{"formula": "Ba2Ca2TiRuO8", "sg": "Amm2", "xc": "hybrid DFT (HSE06)", "largest spin moment on one atom [μB]": 1.138}
{"formula": "B2 FeCo", "sg": "Pm-3m", "xc": "DFT (r2SCAN)", "largest spin moment on one atom [μB]": 2.990, "experimental value": "ordered moment 2.8 μB (for Fe, ordered alloy, approximate, neutron diffraction and magnetization)"}
{"formula": "Rb4VS4", "sg": "P-43m", "xc": "DFT (PBE)", "largest spin moment on one atom [μB]": 0.957}
{"formula": "MnCl3", "sg": "P3212", "xc": "DFT (PBE)", "remark": "not the ground state", "largest spin moment on one atom [μB]": 3.620}
{"formula": "Pb2TiRuO6", "sg": "I4/m", "case": "F(O) (site 1 of 2), 8.33% F", "xc": "DFT (PBEsol)", "remark": "doubtful", "largest spin moment on one atom [μB]": 1.125}
{"formula": "InAlS3", "sg": "R32", "case": "Zn(In), 1 in 6", "xc": "PBE+D3(BJ)", "largest spin moment on one atom [μB]": 0.125}
{"formula": "CdMnSe2", "sg": "R3m", "case": "(11-20) surface, 6.4 Å film", "xc": "DFT (PBE)", "largest spin moment on one atom [μB]": 4.308}
{"formula": "ordered In0.5Al0.5P0.5Sb0.5", "sg": "R3m", "case": "V(P)×, 28-atom cell", "xc": "hybrid DFT (HSE06)", "largest spin moment on one atom [μB]": 0.075}
{"formula": "ThMnSe3", "sg": "Cmcm", "xc": "hybrid DFT (HSE06)", "remark": "not the ground state", "largest spin moment on one atom [μB]": 4.355}
{"formula": "VBr3", "sg": "R-3", "xc": "optB88-vdW", "largest spin moment on one atom [μB]": 1.986}
{"formula": "Si12CN15", "sg": "P-6", "xc": "r2SCAN+D3(BJ)", "largest spin moment on one atom [μB]": 0.391}
{"formula": "rokühnite (H4FeO2Cl2)", "xc": "r2SCAN+rVV10", "largest spin moment on one atom [μB]": 3.660}
{"formula": "wurtzite CdS", "sg": "P63mc", "case": "As substituting for S, 1 in 24", "xc": "r2SCAN+D3(BJ)", "largest spin moment on one atom [μB]": 0.230}
{"formula": "MoVS4", "sg": "P-3m1", "xc": "hybrid DFT (HSE06)", "largest spin moment on one atom [μB]": 0.986}
{"formula": "manganous sulfide (MnS)", "sg": "R-3m", "xc": "LAK", "largest spin moment on one atom [μB]": 4.391, "experimental value": "MnS (α, Fm-3m): ordered moment 5 μB (for Mn, low temperature, neutron diffraction)"}
{"formula": "NaLiTa2O6", "sg": "R3", "case": "Hf substituting for Ta (site 2 of 2), 1 in 8", "xc": "DFT (PBE)", "largest spin moment on one atom [μB]": 0.116}
{"formula": "MnMoN2", "sg": "P6_3/mmc", "xc": "hybrid DFT (HSE06)", "largest spin moment on one atom [μB]": 2.885}
{"formula": "Mg2ZnO3", "sg": "I4/mmm", "case": "N(O) (next to 2 Mg and 4 Zn), under +0.75% of biaxial strain in the (001) plane, 6.67% N", "xc": "SCAN", "largest spin moment on one atom [μB]": 0.321}
{"formula": "CeLaTe6", "sg": "Amm2", "case": "atomically thin sheet, 1 layer", "xc": "PBE+D3(BJ)", "largest spin moment on one atom [μB]": 0.469}
{"formula": "GeAsSe", "case": "In(Ge) (site 2 of 2) in a sheet, 1 in 8", "xc": "r2SCAN+D3(BJ)", "largest spin moment on one atom [μB]": 0.063}
{"formula": "sodium ferrite (NaFeO2)", "sg": "C2/m", "xc": "PW91+U", "largest spin moment on one atom [μB]": 4.213, "experimental value": "NaFeO2 (β, Pna21): ordered moment 4.2 μB (for Fe, 290 K)"}
{"formula": "LiH2N", "sg": "C2", "case": "V(H)× (site 1 of 2), 32-atom cell", "xc": "DFT (PBE)", "remark": "doubtful", "largest spin moment on one atom [μB]": 0.559}
{"formula": "H2NiO2", "sg": "P-3m1", "case": "sheet, 4 layers", "xc": "HSE03", "largest spin moment on one atom [μB]": 1.727}
{"formula": "AgCuIn2Te4", "sg": "I-4", "case": "Ge(In) (site 1 of 2), 1 in 8", "xc": "hybrid DFT (HSE06)", "largest spin moment on one atom [μB]": 0.080}